DFT-PBEsol predicts that tetragonal CaHfPt2Sn (I-4m2, #119) (remark: without LO-TO splitting) has a highest zone-center phonon of 189 cm⁻¹.

DFT (r2SCAN) predicts that orthorhombic LaAl2GaN4 (Pmm2, #25) has a lowest optical phonon at the zone centre (negative if imaginary) of 108.2 cm⁻¹, a mean electronic relative permittivity of 6.143 and a long-wavelength refractive index (mean over directions) of 2.478.

HISS predicts that Ta5NbRu2 (I4/mmm) has a density of states within about 0.4 eV of the Fermi level of 0.339 states/eV per atom, a shear modulus (Hill average) of 122.1 GPa, a Young's modulus (Hill average) of 315.6 GPa, a highest zone-centre vibration of the computed cell of 255.8 cm⁻¹, an energy of mixing from Ta3Ru and Nb3Ru in the P4/mmm structure of -13.97 meV/atom and a Poisson's ratio (Hill average) of 0.292.

PBEsol+SOC gives tetragonal La3ZnN (P4/mmm, #123) a density of states within about 0.4 eV of the Fermi level of 0.815 states/eV per atom.

DFT (r2SCAN) predicts that hexagonal Mg2TiZn6 (P6/mmm, #191) has a phonon-limited resistivity at 300 K of 30.4 μΩ cm.

DFT-PBEsol gives trigonal Sr3Ti2SnO9 (P-3m1, #164) (uniaxial [11-20] strain of -2.4%) a volume of 12.2 Å³ per atom.

BLYP predicts that RbPbSbCl6 (P312) (at 1.5 GPa) has a calculated band gap of 2.94 eV.

DFT (r2SCAN) gives monoclinic Sn5SiO12 (Cm, #8) a volume of 15.9 Å³ per atom.

DFT (r2SCAN) predicts that MgZnSe2 (P-4m2) (4 + 4 superlattice) has a mean lattice thermal conductivity at 300 K of 11.95 W/(m K), a lattice thermal conductivity across the c axis at 300 K of 13.21 W/(m K), a lattice thermal conductivity along the c axis at 300 K of 9.423 W/(m K) and a mean lattice thermal conductivity at 300 K with a single isotope of each element of 12.68 W/(m K).

DFT (r2SCAN) gives orthorhombic Sc2AlN3 (Pmmm, #47) a hole mass (harmonic mean over directions) of 0.350 m_e, a shear modulus (Hill average) of 171.3 GPa, a Young's modulus (Hill average) of 409.6 GPa, a Poisson's ratio (Hill average) of 0.196 and a longitudinal speed of sound in a polycrystal of 10.40 km/s.

hybrid DFT (HSE06) predicts that cubic ordered TiGa0.5Al0.5 (Fm-3m, #225) has a calculated band gap of 0.00 eV.

PET-MAD-S 1.6 (machine-learned potential) gives SrCaAg2 (Fm-3m) a shear modulus (Hill average) of 15.76 GPa, a Young's modulus (Hill average) of 41.68 GPa, an elastic constant C11 of 57.93 GPa, an elastic constant C12 of 29.58 GPa, an elastic constant C44 of 16.92 GPa and a Poisson's ratio (Hill average) of 0.322.

PET-MAD-S 1.6+D3(BJ) (machine-learned potential) predicts that orthorhombic In6PSb5 (C222, #21) (sheared by +2.25% between the [100] and [010] axes) has a lowest optical phonon at the zone centre (negative if imaginary) of 41.01 cm⁻¹.

hybrid DFT (HSE06) gives tetragonal SrMgSF2 (P4mm, #99) a calculated band gap of 4.58 eV.

DFT (r2SCAN) gives tetragonal LiRh2NiC (P4/mmm, #123) (remark: without LO-TO splitting) a highest zone-center phonon of 596 cm⁻¹.

DFT (LDA) gives tetragonal FeMn4 (I4/m, #87) a density of states within about 0.4 eV of the Fermi level of 1.166 states/eV per atom and a largest spin moment on one atom of 1.752 μB.